- rhombohedral KRb2TiCl6 (R-3): r2SCAN meta-GGA largest spin moment on one atom 0.875 μB, energy of mixing from K3TiCl6 and Rb3TiCl6 in the R-3 structure -13.80 meV/atom
- tetragonal CsKNa2Te2 (P4mm), neutral Cs vacancy, 24 atoms per supercell: mTASK largest spin moment on one atom 0.088 μB
- monoclinic Mn2VPO7 (Cm), neutral vanadium interstitial, 33 atoms per supercell: RS-DDH largest spin moment on one atom 4.600 μB
- K2MnH6 (Fm-3m), (110) surface, 8.6 Å film: GGA-PBEsol largest spin moment on one atom 2.483 μB
- Magnéli phase Ti6O11: HSE06 hybrid DFT largest spin moment on one atom 0.594 μB
- (001)-oriented tetragonal Ba2VO4 surface (I4/mmm), 6.6 Å slab: MS0 largest spin moment on one atom 0.984 μB
- Ba2HfFeO6 (Fm-3m): HISS largest spin moment on one atom 3.889 μB
- (11-20)-oriented hexagonal HCoOCl surface (P63mc), 6.6 Å slab: HISS largest spin moment on one atom 2.671 μB